Relaxed structures from a DFT study of Ir on Si's site at the 30° Shockley partial in Si (Fd-3m)

They can include metastable forms and reference structures, such as a clean host or a free molecule. Learned potentials proposed many of the starting structures, and made any amorphous part.

The defect in the dipole's cell (IrSi575, charge +1), relaxed in r2SCAN:
576
Lattice="20.5541 -18.8822 0.9265 19.5229 18.8822 -0.7957 0 0 15.3992" pbc="T T T"
Si 11.995 9.03 -0.317
Si 27.569 9.823 -0.266
Si 16.5 5.889 -0.152
Si 25.384 6.667 -0.179
Si 25.364 9.017 -0.186
Si 14.235 9.809 -0.201
Si 14.264 12.176 -0.178
Si 16.55 3.533 -0.086
Si 23.226 3.53 -0.075
Si 23.173 5.882 -0.127
Si 18.726 6.668 -0.124
Si 18.708 9.024 -0.138
Si 20.932 9.806 -0.135
Si 20.941 12.163 -0.104
Si 23.16 12.949 -0.132
Si 16.505 12.953 -0.113
Si 23.194 15.305 -0.064
Si 21.018 2.741 -0.049
Si 16.565 15.312 -0.033
Si 18.806 16.108 -0.013
Si 12.378 -0.41 0.14
Si 18.913 -0.397 0.081
Si 14.55 0.39 0.068
Si 21.117 0.388 0.059
Si 25.782 -2.74 0.235
Si 12.422 -2.778 0.266
Si 28.092 -6.655 0.402
Si 10.289 -6.035 0.436
Si 10.284 -3.727 0.436
Si 30.369 -3.453 0.445
Si 30.327 -5.848 0.506
Si 8.049 -6.727 0.555
Si 5.878 -2.773 0.671
Si 5.951 -0.392 0.849
Si 32.62 -2.723 0.852
Si 3.787 0.411 0.941
Si 39.552 -0.406 1.068
Si 37.361 0.4 1.123
Si 4.064 2.766 1.163
Si 6.332 3.532 1.243
Si 32.829 -0.38 1.293
Si 6.377 5.897 1.318
Si 33.117 3.609 1.437
Si 33.136 5.947 1.482
Si 8.626 6.649 1.517
Si 30.911 2.87 1.65
Si 28.702 6.713 1.606
Si 28.689 9.052 1.63
Si 10.876 9.836 1.58
Si 9.185 -0.624 1.717
Si 10.949 2.695 1.68
Si 13.136 5.881 1.681
Si 26.511 5.883 1.727
Si 15.359 9.03 1.737
Si 24.255 9.798 1.748
Si 24.351 2.743 1.848
Si 13.173 3.517 1.762
Si 26.555 3.524 1.772
Si 19.843 5.882 1.81
Si 15.368 6.668 1.758
Si 22.06 6.664 1.798
Si 22.039 9.017 1.787
Si 17.591 9.809 1.784
Si 24.255 12.148 1.775
Si 17.61 12.169 1.815
Si 19.839 12.954 1.83
Si 28.835 -0.384 1.939
Si 24.475 0.39 1.939
Si 17.679 2.745 1.862
Si 19.897 3.527 1.866
Si 19.89 15.311 1.905
Si 22.114 16.108 1.885
Si 15.595 -0.399 2.041
Si 22.272 -0.401 1.975
Si 11.245 0.368 2.037
Si 17.801 0.392 2.002
Si 17.965 -16.114 2.098
Si 20.191 -15.318 2.079
Si 20.186 -3.536 2.107
Si 15.726 -2.753 2.128
Si 22.407 -2.752 2.11
Si 20.241 -12.961 2.151
Si 15.824 -12.157 2.205
Si 22.471 -12.177 2.167
Si 15.824 -9.807 2.23
Si 22.487 -9.818 2.196
Si 18.04 -9.025 2.192
Si 24.72 -9.04 2.243
Si 18.018 -6.672 2.178
Si 24.71 -6.678 2.221
Si 13.572 -5.906 2.243
Si 20.236 -5.889 2.167
Si 13.527 -3.553 2.192
Si 26.908 -3.528 2.21
Si 11.389 -9.067 2.348
Si 26.941 -5.89 2.298
Si 9.17 -2.884 2.328
Si 29.129 -2.708 2.288
Si 30.894 0.609 2.262
Si 29.2 -9.849 2.401
Si 11.376 -6.728 2.371
Si 31.46 -6.662 2.476
Si 6.944 -5.957 2.5
Si 6.961 -3.618 2.547
Si 33.706 -5.907 2.664
Si 7.255 0.366 2.698
Si 33.767 -3.544 2.763
Si 36.027 -2.771 2.827
Si 2.717 -0.405 2.859
Si 0.526 0.401 2.913
Si 36.296 -0.417 3.044
Si 34.13 0.383 3.138
Si 7.476 2.707 3.151
Si 34.203 2.765 3.312
Si 32.03 6.717 3.425
Si 9.747 3.434 3.536
Si 29.794 3.714 3.539
Si 9.752 5.826 3.477
Si 29.79 6.023 3.542
Si 11.994 9.032 3.537
Si 11.987 6.649 3.578
Si 27.584 9.808 3.583
Si 14.316 2.739 3.729
Si 27.656 2.765 3.706
Si 16.494 5.885 3.7
Si 23.184 5.882 3.72
Si 18.721 6.667 3.726
Si 25.397 6.667 3.662
Si 18.707 9.024 3.712
Si 25.372 9.019 3.66
Si 14.232 9.812 3.651
Si 20.931 9.808 3.715
Si 14.257 12.181 3.681
Si 20.946 12.165 3.744
Si 16.498 12.954 3.743
Si 23.168 12.951 3.716
Si 27.698 0.399 3.833
Si 21.028 2.741 3.798
Si 16.543 3.527 3.766
Si 23.236 3.528 3.77
Si 16.555 15.313 3.831
Si 23.214 15.309 3.782
Si 18.792 16.108 3.845
Si 18.955 -0.396 3.918
Si 25.527 -0.401 3.909
Si 14.438 0.388 3.949
Si 21.159 0.389 3.896
Si 21.276 -16.114 3.998
Si 16.885 -15.313 4.047
Si 23.518 -15.32 4.022
Si 16.852 -3.539 4.05
Si 19.062 -2.749 4.022
Si 12.225 -0.428 4.047
Si 16.919 -12.956 4.113
Si 23.576 -12.961 4.096
Si 19.139 -12.171 4.086
Si 19.146 -9.814 4.114
Si 21.37 -9.033 4.118
Si 21.351 -6.677 4.102
Si 16.905 -5.891 4.104
Si 23.577 -5.898 4.129
Si 23.528 -3.542 4.061
Si 12.416 -2.774 4.123
Si 25.748 -2.747 4.097
Si 25.818 -12.187 4.161
Si 12.51 -9.834 4.245
Si 25.843 -9.82 4.182
Si 14.715 -9.029 4.164
Si 14.694 -6.679 4.155
Si 28.091 -6.66 4.25
Si 28.083 -9.04 4.299
Si 10.246 -5.916 4.292
Si 10.225 -3.554 4.3
Si 30.355 -3.457 4.295
Si 8.047 -6.727 4.406
Si 30.33 -5.842 4.352
Si 5.918 -2.792 4.515
Si 6.131 -0.429 4.636
Si 32.633 -2.733 4.666
Si 3.923 0.392 4.746
Si 30.936 0.61 4.718
Si 32.988 -0.403 5.033
Si 39.495 -0.407 4.959
Si 37.303 0.399 5.027
Si 4.083 2.756 5.003
Si 6.346 3.52 5.077
Si 6.385 5.888 5.16
Si 33.134 3.613 5.255
Si 33.142 5.95 5.326
Si 30.934 2.863 5.371
Si 8.63 6.647 5.363
Si 10.873 9.843 5.432
Si 10.921 2.682 5.545
Si 13.125 5.874 5.536
Si 28.699 6.72 5.504
Si 28.69 9.057 5.504
Si 13.156 3.504 5.617
Si 26.542 3.548 5.628
Si 26.502 5.899 5.589
Si 15.36 6.662 5.609
Si 22.063 6.664 5.643
Si 15.356 9.026 5.588
Si 22.039 9.016 5.634
Si 17.589 9.806 5.634
Si 24.255 9.795 5.595
Si 24.251 12.144 5.628
Si 28.987 -0.358 5.687
Si 17.684 2.746 5.707
Si 24.345 2.745 5.706
Si 19.9 3.528 5.711
Si 19.846 5.883 5.656
Si 17.611 12.166 5.665
Si 19.841 12.953 5.678
Si 22.122 16.108 5.728
Si 15.631 -0.399 5.846
Si 17.828 0.394 5.822
Si 24.441 0.392 5.827
Si 19.892 15.31 5.752
Si 20.184 -15.317 5.937
Si 22.246 -0.403 5.853
Si 17.956 -16.114 5.959
Si 20.237 -12.959 6.005
Si 22.467 -12.173 6.021
Si 22.487 -9.814 6.047
Si 18.04 -9.025 6.044
Si 18.015 -6.672 6.033
Si 20.232 -5.891 6.02
Si 13.535 -3.555 6.04
Si 20.175 -3.537 5.963
Si 15.734 -2.753 5.968
Si 22.391 -2.754 5.965
Si 11.088 0.349 5.987
Si 15.828 -12.154 6.051
Si 15.824 -9.805 6.08
Si 24.721 -9.034 6.094
Si 24.715 -6.671 6.069
Si 13.578 -5.908 6.085
Si 26.949 -5.88 6.144
Si 26.917 -3.513 6.058
Si 29.148 -2.687 6.135
Si 11.39 -9.068 6.174
Si 11.38 -6.731 6.172
Si 29.201 -9.853 6.25
Si 31.446 -6.656 6.323
Si 9.144 -2.874 6.306
Si 6.938 -5.96 6.354
Si 6.943 -3.623 6.426
Si 33.691 -5.898 6.521
Si 33.733 -3.532 6.614
Si 35.993 -2.763 6.684
Si 2.778 -0.405 6.659
Si 0.585 0.399 6.726
Si 7.09 0.395 6.651
Si 36.155 -0.4 6.937
Si 9.14 -0.621 6.961
Si 33.948 0.422 7.045
Si 7.447 2.725 7.021
Si 34.159 2.784 7.168
Si 9.745 5.832 7.331
Si 32.032 6.717 7.272
Si 9.732 3.443 7.393
Si 29.853 3.545 7.375
Si 29.833 5.906 7.385
Si 11.981 6.655 7.432
Si 11.99 9.038 7.387
Si 27.57 9.823 7.433
Si 27.66 2.769 7.547
Si 16.5 5.889 7.548
Si 25.382 6.673 7.516
Si 25.364 9.021 7.512
Si 14.231 9.813 7.5
Si 14.256 12.181 7.525
Si 27.842 0.425 7.617
Si 14.33 2.738 7.574
Si 21.017 2.742 7.65
Si 16.55 3.532 7.613
Si 23.225 3.533 7.621
Si 23.173 5.885 7.571
Si 18.726 6.668 7.575
Si 18.708 9.024 7.562
Si 20.932 9.806 7.565
Si 20.941 12.163 7.596
Si 23.161 12.947 7.568
Si 16.498 12.955 7.589
Si 23.194 15.304 7.637
Si 25.633 -0.395 7.727
Si 16.548 15.314 7.672
Si 18.794 16.108 7.691
Si 21.29 -16.115 7.841
Si 12.378 -0.41 7.84
Si 18.913 -0.397 7.78
Si 14.55 0.39 7.766
Si 21.118 0.389 7.756
Si 16.862 -15.317 7.901
Si 23.53 -15.323 7.862
Si 23.581 -12.963 7.939
Si 19.132 -12.173 7.937
Si 16.841 -3.536 7.904
Si 23.529 -3.538 7.908
Si 19.05 -2.749 7.876
Si 25.752 -2.744 7.94
Si 16.91 -12.959 7.965
Si 25.824 -12.193 8.005
Si 19.146 -9.816 7.964
Si 25.845 -9.824 8.029
Si 14.71 -9.032 8.015
Si 21.37 -9.032 7.968
Si 14.684 -6.682 8.009
Si 21.355 -6.675 7.951
Si 16.895 -5.89 7.957
Si 23.581 -5.895 7.977
Si 12.424 -2.778 7.965
Si 12.496 -9.819 8.095
Si 28.083 -9.041 8.147
Si 28.087 -6.661 8.1
Si 10.29 -6.035 8.135
Si 10.285 -3.727 8.136
Si 30.319 -5.833 8.207
Si 30.33 -3.444 8.154
Si 8.05 -6.727 8.255
Si 5.878 -2.773 8.371
Si 32.596 -2.717 8.535
Si 5.952 -0.392 8.549
Si 3.787 0.411 8.642
Si 39.549 -0.407 8.771
Si 37.357 0.397 8.825
Si 4.064 2.765 8.863
Si 6.332 3.531 8.943
Si 32.822 -0.378 8.98
Si 6.377 5.896 9.019
Si 33.116 3.608 9.134
Si 33.135 5.947 9.18
Si 8.626 6.649 9.218
Si 30.907 2.871 9.348
Si 28.703 6.717 9.306
Si 28.691 9.055 9.331
Si 10.87 9.85 9.286
Si 9.185 -0.624 9.417
Si 10.949 2.695 9.38
Si 13.136 5.881 9.38
Si 26.505 5.903 9.43
Si 15.358 9.031 9.437
Si 24.256 9.798 9.449
Si 24.347 2.75 9.546
Si 13.173 3.517 9.461
Si 26.543 3.552 9.47
Si 19.843 5.882 9.509
Si 15.367 6.669 9.457
Si 22.06 6.665 9.498
Si 22.039 9.017 9.486
Si 17.59 9.81 9.483
Si 24.256 12.147 9.475
Si 17.608 12.17 9.515
Si 19.837 12.954 9.529
Si 28.822 -0.372 9.626
Si 24.474 0.399 9.629
Si 17.679 2.745 9.561
Si 19.896 3.527 9.565
Si 19.886 15.311 9.605
Si 22.112 16.107 9.584
Si 15.595 -0.398 9.741
Si 22.269 -0.398 9.674
Si 11.245 0.368 9.736
Si 17.8 0.392 9.702
Si 17.964 -16.115 9.798
Si 20.19 -15.319 9.779
Si 20.175 -3.535 9.811
Si 15.726 -2.753 9.827
Si 22.394 -2.749 9.809
Si 20.24 -12.962 9.851
Si 15.824 -12.157 9.905
Si 22.47 -12.178 9.867
Si 15.824 -9.807 9.93
Si 22.486 -9.819 9.896
Si 18.04 -9.025 9.892
Si 24.719 -9.041 9.942
Si 18.017 -6.672 9.879
Si 24.708 -6.68 9.919
Si 13.572 -5.905 9.943
Si 20.236 -5.889 9.868
Si 13.527 -3.552 9.892
Si 26.892 -3.532 9.908
Si 30.889 0.608 9.947
Si 11.39 -9.065 10.048
Si 26.938 -5.893 9.996
Si 9.171 -2.884 10.027
Si 29.1 -2.693 10
Si 29.2 -9.85 10.101
Si 11.377 -6.727 10.071
Si 31.444 -6.643 10.171
Si 6.944 -5.957 10.199
Si 6.962 -3.618 10.246
Si 33.694 -5.902 10.369
Si 7.256 0.366 10.397
Si 33.716 -3.54 10.457
Si 35.996 -2.77 10.534
Si 2.716 -0.406 10.56
Si 0.526 0.401 10.614
Si 36.285 -0.418 10.745
Si 34.116 0.383 10.835
Si 7.477 2.707 10.851
Si 34.2 2.763 11.009
Si 32.03 6.715 11.124
Si 9.747 3.434 11.236
Si 29.792 3.715 11.238
Si 9.753 5.826 11.177
Si 29.791 6.025 11.243
Si 11.994 9.032 11.232
Si 11.988 6.65 11.277
Si 27.584 9.809 11.283
Si 14.317 2.738 11.428
Si 27.648 2.787 11.4
Si 16.495 5.885 11.399
Si 23.182 5.883 11.42
Si 18.721 6.666 11.425
Si 25.394 6.671 11.368
Si 18.707 9.024 11.41
Si 25.37 9.022 11.363
Si 14.232 9.814 11.35
Si 20.932 9.808 11.414
Si 14.255 12.183 11.377
Si 20.946 12.165 11.443
Si 16.496 12.955 11.443
Si 23.169 12.951 11.415
Si 27.686 0.423 11.511
Si 21.025 2.743 11.498
Si 16.543 3.527 11.465
Si 23.233 3.53 11.471
Si 16.545 15.314 11.525
Si 23.216 15.309 11.48
Si 18.786 16.108 11.542
Si 18.953 -0.395 11.617
Si 25.519 -0.393 11.606
Si 14.438 0.387 11.648
Si 21.157 0.39 11.596
Si 21.276 -16.114 11.698
Si 16.883 -15.314 11.745
Si 23.518 -15.32 11.722
Si 19.057 -2.748 11.726
Si 12.225 -0.428 11.747
Si 16.918 -12.957 11.812
Si 23.576 -12.961 11.795
Si 19.138 -12.171 11.785
Si 19.147 -9.813 11.814
Si 21.372 -9.031 11.817
Si 21.352 -6.674 11.802
Si 16.904 -5.891 11.805
Si 23.58 -5.894 11.828
Si 16.848 -3.539 11.752
Si 23.514 -3.541 11.761
Si 12.415 -2.774 11.823
Si 25.736 -2.735 11.783
Si 25.818 -12.187 11.861
Si 12.51 -9.834 11.945
Si 25.843 -9.82 11.881
Si 14.715 -9.029 11.864
Si 14.694 -6.679 11.856
Si 28.089 -6.664 11.948
Si 28.082 -9.043 11.999
Si 10.246 -5.915 11.992
Si 10.225 -3.554 12
Si 8.047 -6.726 12.107
Si 30.316 -5.833 12.071
Si 30.277 -3.421 12.058
Si 5.919 -2.792 12.213
Si 6.132 -0.429 12.336
Si 32.609 -2.72 12.401
Si 3.924 0.393 12.445
Si 30.92 0.587 12.401
Si 32.982 -0.396 12.74
Si 39.492 -0.406 12.658
Si 37.299 0.4 12.726
Si 4.084 2.757 12.702
Si 6.347 3.521 12.776
Si 6.386 5.889 12.86
Si 33.127 3.598 12.954
Si 33.136 5.941 13.026
Si 30.921 2.847 13.071
Si 8.631 6.647 13.063
Si 10.877 9.84 13.13
Si 10.921 2.682 13.245
Si 13.127 5.871 13.233
Si 28.699 6.718 13.205
Si 28.689 9.056 13.204
Si 13.157 3.502 13.316
Si 26.541 3.54 13.333
Si 26.502 5.895 13.292
Si 15.361 6.661 13.308
Si 22.062 6.664 13.344
Si 15.357 9.024 13.285
Si 22.038 9.016 13.335
Si 17.591 9.805 13.332
Si 24.254 9.796 13.298
Si 24.251 12.145 13.329
Si 28.959 -0.432 13.351
Si 17.684 2.746 13.407
Si 24.342 2.746 13.406
Si 19.9 3.528 13.412
Si 19.845 5.882 13.356
Si 17.613 12.164 13.361
Si 19.842 12.952 13.376
Si 19.895 15.31 13.446
Si 22.124 16.108 13.424
Si 15.631 -0.4 13.546
Si 17.827 0.393 13.523
Si 24.438 0.393 13.529
Si 20.184 -15.314 13.636
Si 22.243 -0.4 13.552
Si 17.955 -16.113 13.657
Si 20.239 -12.955 13.704
Si 22.471 -12.167 13.72
Si 22.494 -9.804 13.746
Si 18.038 -9.027 13.744
Si 18.013 -6.673 13.733
Si 20.231 -5.891 13.721
Si 13.534 -3.556 13.741
Si 20.173 -3.537 13.664
Si 26.976 -3.461 13.725
Si 15.731 -2.754 13.669
Si 22.39 -2.752 13.668
Si 11.088 0.349 13.687
Si 15.824 -12.16 13.751
Si 15.822 -9.809 13.78
Si 24.732 -9.021 13.793
Si 24.726 -6.65 13.768
Si 13.577 -5.909 13.785
Si 26.977 -5.854 13.842
Si 29.202 -9.851 13.95
Si 11.389 -9.069 13.874
Si 11.38 -6.732 13.872
Ir 29.168 -2.682 13.899
Si 31.451 -6.659 14.022
Si 9.144 -2.874 14.006
Si 6.937 -5.96 14.054
Si 6.943 -3.622 14.125
Si 33.695 -5.9 14.222
Si 33.737 -3.533 14.319
Si 35.999 -2.763 14.387
Si 2.778 -0.404 14.356
Si 0.585 0.401 14.423
Si 7.09 0.395 14.35
Si 36.154 -0.399 14.636
Si 9.141 -0.621 14.661
Si 7.448 2.725 14.721
Si 33.944 0.423 14.752
Si 34.159 2.784 14.87
Si 9.745 5.832 15.03
Si 32.03 6.711 14.972
Si 9.732 3.443 15.092
Si 29.852 3.535 15.077
Si 29.831 5.9 15.084
Si 11.984 6.649 15.129
Si 27.671 2.736 15.236
Si 27.846 0.368 15.321
Si 14.33 2.738 15.274
Si 25.624 -0.395 15.43
Si 21.29 -16.113 15.54
Si 16.862 -15.316 15.6
Si 23.53 -15.321 15.561
Si 23.583 -12.962 15.639
Si 19.133 -12.172 15.637
Si 21.357 -6.673 15.649
Si 16.84 -3.537 15.604
Si 23.544 -3.538 15.599
Si 19.049 -2.75 15.578
Si 16.91 -12.958 15.664
Si 25.825 -12.191 15.704
Si 19.148 -9.815 15.663
Si 25.847 -9.821 15.729
Si 14.708 -9.035 15.715
Si 21.373 -9.03 15.668
Si 14.683 -6.684 15.708
Si 16.894 -5.892 15.656
Si 23.586 -5.892 15.678
Si 12.494 -9.823 15.794
Si 28.085 -9.038 15.845
